Li12O4ICl3 (Im-3m, cubic), ion: Li, by: vacancy, directions: 3
functional: a search for hops corrected in HSE06 (with a learned potential, which alone relaxed some or all structures)
E_m(V_Li) for 3D percolation (HSE06): 0.26 eV

tetragonal LiMnO2, ion: Li, by: vacancy, directions: 3
functional: HSE06 (on a learned potential's structures, which DFT didn't relax again where its forces were small, with any size correction from that potential's own relaxations, and in HSE06's lattice)
E_m(V_Li) for 3D percolation (HSE06): 0.21 eV